* c-silicon, Co(Si), charge 0, spin 1/2, about C3v symmetry, nucleus: Si with 4 Si at 2.35 to 2.38 Å, 3.81 Å from the atom with the most spin, mean of 6 alike: r2SCAN on HSE06 geometries (remark: not fully relaxed; may be spin-contaminated) net spin on the atom (in its Voronoi cell) -0.010 electrons
* 4H-silicon carbide, H(i)-C(i), 4H polytype, charge 0, spin 1/2, about Cs symmetry, nucleus: Si with 4 C at 1.81 to 1.89 Å, 2.59 Å from the atom with the most spin, mean of 2 alike: HSE06 net spin on the atom (in its Voronoi cell) 0.032 electrons, net s spin on the atom (in its PAW sphere) 0.009 electrons, net p spin on the atom (in its PAW sphere) 0.018 electrons, net d spin on the atom (in its PAW sphere) 0.005 electrons